Simulation summary

When rhombohedral HgInAsSe [R3m] is calculated with r2SCAN+rVV10, the magnetization M is 0.00 Bohr magnetons per atom.

We ran r2SCAN on rhombohedral La2Pt3P [R-3m] and found that its magnetization M is 0.00 Bohr magnetons per atom.

We ran r2SCAN on orthorhombic Y2NiGaSi5 [Amm2] and found that its magnetization M is 0.00 Bohr magnetons per atom.

We ran optB86b-vdW on tetragonal Sn4SbTe3 [I4/mmm] and found that its magnetization M is 0.00 Bohr magnetons per atom.

When orthorhombic Ti8ON3 [Cmmm] is calculated with r2SCAN, the magnetization M is 0.00 Bohr magnetons per atom.

When UNi4P2 [P42/mnm] is calculated with r2SCAN, the magnetization M is 0.00 Bohr magnetons per atom.

We ran HSE06+D3 on cinnabar-type mercury monoxide and found that its magnetization M is 0.00 Bohr magnetons per atom.

When antiperovskite Mg3SbN is calculated with r2SCAN+rVV10, the magnetization M is 0.00 Bohr magnetons per atom.

We ran HSE06 on orthorhombic ordered Cs0.6Na0.4Cl [Immm] and found that its magnetization M is 0.00 Bohr magnetons per atom.

When ScSe [P63/mmc] is calculated with r2SCAN+rVV10, the magnetization M is 0.00 Bohr magnetons per atom.

We ran r2SCAN on Ta2Nb3Mo2 [R-3m] and found that its magnetization M is 0.00 Bohr magnetons per atom.

We ran HSE06+D3 on monoclinic Sb2AsS2 [C2/m] and found that its magnetization M is 0.00 Bohr magnetons per atom.

We ran r2SCAN+rVV10 on hexagonal KSnP [P63mc] and found that its magnetization M is 0.00 Bohr magnetons per atom.

When cubic Sn6SiO8 [F-43m] is calculated with r2SCANh, the magnetization M is 0.00 Bohr magnetons per atom.

We ran r2SCAN on tetragonal Hf4WN4 [I4/m] and found that its magnetization M is 0.00 Bohr magnetons per atom.

We ran r2SCAN on tetragonal Y2Ni4AlSi3 [P-4m2] and found that its magnetization M is 0.00 Bohr magnetons per atom.